Simulation summary

| formula | symmetry | case | method | lowest ω_opt(Γ) (< 0 if imaginary) [cm⁻¹] |
|---|---|---|---|---|
| ZrCuSi2 (zirconium copper silicide) | #129 | (001) biaxial strain, ε = -2% | PET-MAD-S 1.6 (machine-learned potential) | 146.6 |
| ordered TiNCl0.5Br0.5 | #25 | - | LDA | 81.15 |